| Crystal | Symmetry | System | Method | Remark | Result |
|---|---|---|---|---|---|
| Ni2Al3 | P-3m1, trigonal | freestanding [0001]-oriented nanowire, 0.84 nm in diameter,, 20-atom Al12Ni8 repeat unit, axial transport at 300 K, atomic-sphere projection | r²SCAN | - | proportion of the total ballistic conductance G_bal on atoms with reduced coordination 81.0 % |
| TaSi2 | P6_222, hexagonal | freestanding (10-10) thin film (t = 1.61 nm), 23-layer slab, Si-terminated on both sides, outermost Si–Si interlayer spacing 0.66 Å before relaxation, transport along [1-210] at 300 K, projected onto atomic spheres | r²SCAN | - | proportion of the total ballistic conductance G_bal in atomic plane 7 from the top (a plane of silicon) 1.1 %; proportion of the total ballistic conductance G_bal in atomic plane 8 from the top (a plane of silicon) 1.0 %; proportion of the total ballistic conductance G_bal in atomic plane 9 from the top (a plane of tantalum) 11.9 %; proportion of the total ballistic conductance G_bal in atomic plane 10 from the top (a plane of silicon) 0.7 %; proportion of the total ballistic conductance G_bal in atomic plane 11 from the top (a plane of silicon) 1.2 %; proportion of the total ballistic conductance G_bal in atomic plane 12 from the top (a plane of tantalum) 7.8 % |
| TaP | I41md | free-standing 2.85 nm thick (001) film, 20 atomic layers, unlike faces with the top one Ta-terminated, 300 K, current along the more conductive in-plane <100> axis, by projection on atomic spheres | r²SCAN | magnetic here, unlike the bulk, perhaps spuriously; functionals differ widely on its moments | proportion of the total ballistic conductance G_bal in atomic plane 19 from the top (a plane of tantalum) 10.8 %; proportion of the total ballistic conductance G_bal in atomic plane 20 from the top (a plane of phosphorus) 6.9 % |
| Ag | Fm-3m, cubic | freestanding (111) thin film (t = 0.71 nm), 3-atomic-layer slab, ordered H adsorption on the top side at 6.9 × 10¹⁴ atoms/cm², conduction along [10-1] at 300 K, site-projected within atomic spheres | r²SCAN | the adsorbed layer is unstable against desorbing as molecules | fraction of the ballistic conductance carried by the adsorbed H atoms 2.7 %; ballistic conductance projected onto layer 1 from the top, normalized to the total 30.2 %; ballistic conductance projected onto layer 2 from the top, normalized to the total 32.8 %; ballistic conductance projected onto layer 3 from the top, normalized to the total 34.4 % |
| TiSi2 | Fddd | free-standing 2.03 nm diameter [100] nanowire, with a the shortest axis and c the longest, 111 atoms per repeat, as Ti37Si74, 300 K, current along the wire, by projection on atomic spheres | r²SCAN | - | proportion of the total ballistic conductance G_bal on atoms with reduced coordination 58.0 % |
| Mo3Si | Pm-3n | free-standing 1.12 nm thick (110) film, 13 atomic layers, both faces Si-terminated, 300 K, current along [001], by projection on atomic spheres | r²SCAN | - | proportion of the total ballistic conductance G_bal in atomic plane 1 from the top (a plane of silicon) 1.5 %; proportion of the total ballistic conductance G_bal in atomic plane 2 from the top (a plane of molybdenum) 12.8 %; proportion of the total ballistic conductance G_bal in atomic plane 3 from the top (a plane of molybdenum) 11.4 %; proportion of the total ballistic conductance G_bal in atomic plane 4 from the top (a plane of molybdenum) 8.2 %; proportion of the total ballistic conductance G_bal in atomic plane 5 from the top (a plane of silicon) 0.7 %; proportion of the total ballistic conductance G_bal in atomic plane 6 from the top (a plane of molybdenum) 9.6 % |
| Ta2N | P-3m1, trigonal | freestanding [10-10]-oriented nanowire, 0.62 nm in diameter,, 12-atom Ta8N4 repeat unit, axial transport at 300 K, atomic-sphere projection | r²SCAN | magnetic here, unlike the bulk, perhaps spuriously; another spin state competes | proportion of the total ballistic conductance G_bal on atoms with reduced coordination 50.0 % |
| NiSi | Pnma, orthorhombic | freestanding (010) thin film (t = 0.67 nm), 4-atomic-layer slab, ordered Cl adsorption on the top side at 3.5 × 10¹⁴ atoms/cm², conduction along [100] at 300 K, site-projected within atomic spheres | r²SCAN | - | fraction of the ballistic conductance carried by the adsorbed Cl atoms 1.0 %; relative contribution of atomic layer 1 from the top (nickel and silicon) to the ballistic conductance 23.9 %; relative contribution of atomic layer 2 from the top (nickel and silicon) to the ballistic conductance 22.2 %; relative contribution of atomic layer 3 from the top (nickel and silicon) to the ballistic conductance 23.1 %; relative contribution of atomic layer 4 from the top (nickel and silicon) to the ballistic conductance 29.7 % |
| HfSi2 | Cmcm, orthorhombic | freestanding (110) thin film (t = 1.89 nm), 32-layer slab, Si-terminated on both sides, outermost Si–Si interlayer spacing 0.38 Å before relaxation, transport along [001] at 300 K, projected onto atomic spheres | r²SCAN | - | proportion of the total ballistic conductance G_bal in atomic plane 1 from the top (a plane of silicon) 4.6 %; proportion of the total ballistic conductance G_bal in atomic plane 2 from the top (a plane of silicon) 3.3 %; proportion of the total ballistic conductance G_bal in atomic plane 3 from the top (a plane of silicon) 3.4 %; proportion of the total ballistic conductance G_bal in atomic plane 4 from the top (a plane of hafnium) 8.0 %; proportion of the total ballistic conductance G_bal in atomic plane 5 from the top (a plane of hafnium) 7.7 %; proportion of the total ballistic conductance G_bal in atomic plane 6 from the top (a plane of silicon) 1.4 % |
| NbP | I4_1md, tetragonal | freestanding [110]-oriented nanowire, 1.58 nm in diameter,, 58-atom Nb29P29 repeat unit, axial transport at 300 K, atomic-sphere projection | r²SCAN | partly reconstructed from the ideal cut; magnetic here, unlike the bulk, perhaps spuriously; functionals differ widely on its moments | proportion of the total ballistic conductance G_bal on atoms with reduced coordination 64.0 % |
| MoP | P-6m2, hexagonal | freestanding (11-20) thin film (t = 1.13 nm), 7-atomic-layer slab, ordered H adsorption on the top side at 5.6 × 10¹⁴ atoms/cm², conduction along [0001] at 300 K, site-projected within atomic spheres | r²SCAN | magnetic here, unlike the bulk, perhaps spuriously; functionals differ widely on its moments | fraction of the ballistic conductance carried by the adsorbed H atoms 0.2 %; relative contribution of atomic layer 1 from the top (molybdenum and phosphorus) to the ballistic conductance 19.6 %; relative contribution of atomic layer 2 from the top (molybdenum and phosphorus) to the ballistic conductance 12.1 %; relative contribution of atomic layer 3 from the top (molybdenum and phosphorus) to the ballistic conductance 13.7 %; relative contribution of atomic layer 4 from the top (molybdenum and phosphorus) to the ballistic conductance 14.2 %; relative contribution of atomic layer 5 from the top (molybdenum and phosphorus) to the ballistic conductance 11.2 % |
| RuAl | Pm-3m, cubic | freestanding (100) thin film (t = 0.75 nm), 5 atomic layers thick, Al-terminated top and bottom, top side covered with 5.6 ordered F adatoms per nm², current in the [010] direction at 300 K, site-projected within atomic spheres | r²SCAN | - | fraction of the ballistic conductance carried by the adsorbed F atoms 1.0 % |
| TaC | Fm-3m, cubic | freestanding [111]-oriented nanowire, 0.61 nm in diameter,, 20-atom Ta10C10 repeat unit, axial transport at 300 K, atomic-sphere projection | r²SCAN | magnetic here, unlike the bulk, perhaps spuriously | proportion of the total ballistic conductance G_bal on atoms with reduced coordination 92.0 % |
| WSi2 | I4/mmm, tetragonal | freestanding [110]-oriented nanowire, 2 nm in diameter,, 106-atom W36Si70 repeat unit, axial transport at 300 K, atomic-sphere projection | r²SCAN | - | proportion of the total ballistic conductance G_bal on atoms with reduced coordination 67.0 % |
| Mo | Im-3m | free-standing 4.91 nm thick (110) film, 22 atomic layers, 300 K, current along [1-1-1], by projection on atomic spheres | r²SCAN | - | ballistic conductance projected onto layer 7 from the top, normalized to the total 4.3 %; ballistic conductance projected onto layer 8 from the top, normalized to the total 4.4 %; ballistic conductance projected onto layer 9 from the top, normalized to the total 4.4 %; ballistic conductance projected onto layer 10 from the top, normalized to the total 4.4 %; ballistic conductance projected onto layer 11 from the top, normalized to the total 4.4 %; ballistic conductance projected onto layer 12 from the top, normalized to the total 4.4 % |
| Co | P6_3/mmc, hexagonal | freestanding (0001) thin film (t = 0.79 nm), 4-atomic-layer slab, ordered O adsorption on the top side at 9.6 × 10¹⁴ atoms/cm², conduction along [11-20] at 300 K, site-projected within atomic spheres | GGA-PBEsol | - | fraction of the ballistic conductance carried by the adsorbed O atoms 2.8 %; ballistic conductance projected onto layer 1 from the top, normalized to the total 26.7 %; ballistic conductance projected onto layer 2 from the top, normalized to the total 23.3 %; ballistic conductance projected onto layer 3 from the top, normalized to the total 21.0 %; ballistic conductance projected onto layer 4 from the top, normalized to the total 26.2 % |
| PdSi | Pnma, orthorhombic | freestanding (100) thin film (t = 0.84 nm), 12 atomic planes, both surfaces ending in Si 0.97 Å above the adjacent Pd plane as cut, current in the [010] direction at 300 K, from atomic-sphere projections | r²SCAN | - | proportion of the total ballistic conductance G_bal in atomic plane 1 from the top (a plane of silicon) 6.6 %; proportion of the total ballistic conductance G_bal in atomic plane 2 from the top (a plane of palladium) 12.8 %; proportion of the total ballistic conductance G_bal in atomic plane 3 from the top (a plane of palladium) 11.8 %; proportion of the total ballistic conductance G_bal in atomic plane 4 from the top (a plane of silicon) 4.5 %; proportion of the total ballistic conductance G_bal in atomic plane 5 from the top (a plane of silicon) 4.0 %; proportion of the total ballistic conductance G_bal in atomic plane 6 from the top (a plane of palladium) 10.4 % |
| Al3Ir | P6_3/mmc, hexagonal | freestanding (10-10) thin film (t = 1.2 nm), 10-atomic-layer slab, Al termination on both surfaces, 300 K, current ∥ [1-210], atomic-sphere projection | r²SCAN | partly reconstructed from the ideal cut | proportion of the total ballistic conductance G_bal in atomic plane 1 from the top (a plane of aluminum) 7.8 %; relative contribution of atomic layer 2 from the top (aluminum and iridium) to the ballistic conductance 15.7 %; relative contribution of atomic layer 3 from the top (aluminum and iridium) to the ballistic conductance 14.4 %; proportion of the total ballistic conductance G_bal in atomic plane 4 from the top (a plane of aluminum) 2.4 %; relative contribution of atomic layer 5 from the top (aluminum and iridium) to the ballistic conductance 9.7 %; relative contribution of atomic layer 6 from the top (aluminum and iridium) to the ballistic conductance 9.7 % |
| VSi2 | P6_222, hexagonal | freestanding (0001) thin film (t = 2.32 nm), 11 atomic layers thick, [11-20] transport at 300 K, states projected onto atom-centered spheres | r²SCAN | magnetic here, unlike the bulk, perhaps spuriously | relative contribution of atomic layer 1 from the top (vanadium and silicon) to the ballistic conductance 6.5 %; relative contribution of atomic layer 2 from the top (vanadium and silicon) to the ballistic conductance 8.6 %; relative contribution of atomic layer 3 from the top (vanadium and silicon) to the ballistic conductance 9.1 %; relative contribution of atomic layer 4 from the top (vanadium and silicon) to the ballistic conductance 8.5 %; relative contribution of atomic layer 5 from the top (vanadium and silicon) to the ballistic conductance 11.4 %; relative contribution of atomic layer 6 from the top (vanadium and silicon) to the ballistic conductance 11.1 % |
| Ir | Fm-3m, cubic | freestanding (110) thin film (t = 3.95 nm), 29 atomic layers thick, [1-10] transport at 300 K, states projected onto atom-centered spheres | r²SCAN | a lower magnetic state may have been missed | ballistic conductance projected onto layer 13 from the top, normalized to the total 3.3 %; ballistic conductance projected onto layer 14 from the top, normalized to the total 3.4 %; ballistic conductance projected onto layer 15 from the top, normalized to the total 3.5 % |